According to HSE06-D3(BJ)//r2SCAN+rVV10 with a ωB97M-V cluster correction, the reaction O-H* + AsCl3 → O-AsCl2* + HCl (first ligand exchange) on (101)-oriented alpha-cristobalite SiO2 with a silanol number of 4.9 OH/nm2 (all single silanols) (1.63 nm² surface cell) (remark: not checked against measurements) has a binding energy of the reactant to the surface (negative if bound) of -0.63 eV, an energy of reaction ΔEr (reactants and products both separated) of -0.03 eV, a net energy change for adsorption plus surface reaction, starting from separated reactants and excluding product desorption of -0.29 eV and a desorption energy of the gas-phase product of 0.26 eV.